Calculated properties

r²SCAN+rVV10 predicts that a sheet of TaMoSe4 (Cm) (2 layers) has a density of states within about 0.2 eV of the Fermi level of 0.545 states/eV per atom.
DFT (PBE) gives the (010) surface of Ta2Nb2CN3 (C2/m) (4.5 Å film) a density of states within about 0.2 eV of the Fermi level of 0.657 states/eV per atom.
DFT (PBEsol) gives a (001)-cut slab of ScS (approximately 8 Å thick, with Sn on the outermost Sc sites) a density of states within about 0.2 eV of the Fermi level of 0.435 states/eV per atom.
r²SCAN+rVV10 gives TaWSe₄ (Cm) a density of states within about 0.2 eV of the Fermi level of 0.451 states/eV per atom.
DFT (PBEsol) predicts that the (110) surface of VPtNi (Pmmm) (6.4 Å film) has a density of states within about 0.2 eV of the Fermi level of 0.812 states/eV per atom.
WC predicts that a 2D sheet of SnSTe (P3m1) (1L nanosheet) has a density of states within about 0.2 eV of the Fermi level of 0.388 states/eV per atom.
revPBE predicts that a (10-10)-oriented surface of palladosilicide (Pd₂Si) (5.6 Å thick layer) has a density of states within about 0.2 eV of the Fermi level of 0.303 states/eV per atom.
SCC-DFTB (tight binding) predicts that Ag (R-3m) has a density of states within about 0.2 eV of the Fermi level of 0.341 states/eV per atom and a mean Fermi velocity of 11.24 10⁵ m/s.